Q: What does r2SCAN+SOC give for CoNi3Ge2Si2 [Pm] (+2.25% shear strain between [001] and [010])?
A: The density of states within about 0.2 eV of the Fermi energy is 0.265 states/eV per atom.

Q: What does revPBE give for monoclinic AuInSn3 [Cc] (-0.5% biaxial strain parallel to (100))?
A: The density of states within about 0.2 eV of the Fermi energy is 0.426 states/eV per atom and the avg. in-plane stress (+ = tension) is -0.302 GPa.

Q: What does LAK give for LaScMn2O6 [P-3m1] (on the lattice of LuScMn2O6)?
A: The density of states within about 0.2 eV of the Fermi energy is 0.043 states/eV per atom, the electron spin polarization in an energy window around EF is 100 % and the maximum atom-resolved spin moment is 3.705 μ_B.

Task: estimate the DFT-LDA result for FePt2Ni [P4/mmm].
Answer: density of states within about 0.2 eV of the Fermi energy 0.922 states/eV per atom, electron spin polarization in an energy window around EF -54.29 % and maximum atom-resolved spin moment 3.171 μ_B

Task: estimate the GGA-PBEsol result for tetragonal Mn2CoGaN [P4/mmm].
Answer: density of states within about 0.2 eV of the Fermi energy 0.860 states/eV per atom, electron spin polarization in an energy window around EF 5.72 % and maximum atom-resolved spin moment 1.465 μ_B

Task: estimate the revTPSS result for InZn3 [Pmm2].
Answer: density of states within about 0.2 eV of the Fermi energy 0.340 states/eV per atom and avg. Fermi velocity vF 11.46 10⁵ m/s

Q: What does GGA-PBE give for monoclinic PdNi3Ge2Si2 [Pm] (-1.5% biaxial strain parallel to (010))?
A: The density of states within about 0.2 eV of the Fermi energy is 0.286 states/eV per atom, the strain energy is 3.406 meV atom⁻¹ and the avg. in-plane stress (+ = tension) is -2.603 GPa.

Q: What does GGA-PBE give for L12 TiPt3 [Pm-3m] (remark: doubtful)?
A: The density of states within about 0.2 eV of the Fermi energy is 0.388 states/eV per atom and the avg. Fermi velocity vF is 2.536 10⁵ m/s.

Task: estimate the GGA-PBEsol result for trigonal Mo3RuPt2Si3 [P3m1].
Answer: density of states within about 0.2 eV of the Fermi energy 0.384 states/eV per atom

Q: What does r²SCAN give for orthorhombic NbTi2VSi4 [Pmmm]?
A: The density of states within about 0.2 eV of the Fermi energy is 0.499 states/eV per atom.

Q: What does GGA-PBE give for B2 ZrCu (+0.75% biaxial strain parallel to (001))?
A: The density of states within about 0.2 eV of the Fermi energy is 1.414 states/eV per atom, the avg. Fermi velocity vF is 2.897 10⁵ m/s and the strain energy is 0.022 meV atom⁻¹.

Task: estimate the AM05 result for PtPdSi2 [Pmn21] (on the lattice of PtNiSi2).
Answer: density of states within about 0.2 eV of the Fermi energy 0.201 states/eV per atom

Task: estimate the GGA-PBE result for trigonal Ge2C [P3m1].
Answer: density of states within about 0.2 eV of the Fermi energy 0.220 states/eV per atom

Task: estimate the GGA-PBEsol result for monoclinic Ge7C [Cm].
Answer: density of states within about 0.2 eV of the Fermi energy 0.079 states/eV per atom

As measured, MnPd (P4/mmm) has an ordered moment of 4.4 μB (for Mn, neutron diffraction).
Task: estimate the revPBE result for B2 MnPd (remark: not the ground state).
Answer: density of states within about 0.2 eV of the Fermi energy 0.516 states/eV per atom, avg. Fermi velocity vF 6.620 10⁵ m/s, electron spin polarization in an energy window around EF -36.85 % and maximum atom-resolved spin moment 4.199 μ_B

Task: estimate the GGA-PBE result for tetragonal BiInO2Se [I4mm].
Answer: density of states within about 0.2 eV of the Fermi energy 0.172 states/eV per atom